Simulation summary

According to DFT-r2SCAN, wurtzite InP (P63mc) (+1% uniaxial strain along [0001]) (remark: doubtful) has an ε(0) of 12.3. Experimentally, unstrained InP (cubic, F-43m) has a static permittivity of 12.4.
According to DFT-PBEsol, strontium hydride (Pnma) (with the lattice vectors of BaH2) has an ε(0) of 17.7.
According to r²SCAN+D3(BJ), AlGa4InP6 (R3) ((0001) plane strained biaxially by -2%) has an ε(0) of 10.8.
At the DFT-PBEsol level, HZO (P-4m2) (under +6.75% shear between [001] and [110]) (remark: doubtful) shows an ε(0) of 39.2. In experiments on Hf0.5Zr0.5O2 (alloy, Pca21), the static permittivity is 36 (10 nm film, 1 kHz, zero bias, oxygen-rich (10 s ozone dose), ferroelectric, small-signal capacitance).
At the DFT-PBEsol level, ScAlO3 (C2/m) (+0.8% biaxial strain in the (001) plane) shows an ε(0) of 12.2.
According to DFT-PBE, HfNiSi (F-43m) (remark: doubtful) has an ε(0) of 24.3.
At the DFT-PBE level, Na2MgC2O6 (R-3) (at 7.5 GPa) shows an ε(0) of 6.0.
According to DFT-PBE, HfTiO4 (I-4m2) (+2.25% shear strain between [110] and [001]) (remark: doubtful: the cells may differ in a second way, such as a distortion that only some of them made, so their differences needn't come from the stated change) has an ε(0) of 48.5. When unstrained HfTiO4 (phase not stated) is measured, the static permittivity is 34.6 (ceramic, furnace-cooled (low) form).
At the DFT-PBE level, Al2Ga3P5 (I-4m2) shows an ε(0) of 11.9.
According to DFT-PBEsol, Ge3N8Zr3 (R-3m) has an ε(0) of 32.6.
According to DFT (LDA), MgBe2P2 (P-3m1) has an ε(0) of 16.6.
At the DFT-PBE level, O2PbSn (R3m) shows an ε(0) of 31.5.
At the DFT-PBEsol level, B2GaInN4 (P2/m) shows an ε(0) of 15.0.
According to DFT-PBE, boron nitride (F-43m) ((001) plane strained biaxially by -1%) has an ε(0) of 6.9. Measurements on unstrained BN (zincblende, F-43m) find a static permittivity of 7.1.
At the DFT-PBE level, Sr2MgWO6 (I4/m) (-1% biaxial strain in the (001) plane) shows an ε(0) of 21.6.
At the DFT-PBEsol level, alpha-quartz SiO2 (P3121) (-2% uniaxial strain along [0001]) shows an ε(0) of 4.7. When unstrained SiO2 (quartz, P3121) is measured, the static permittivity is 4.4 (298 K, high frequency).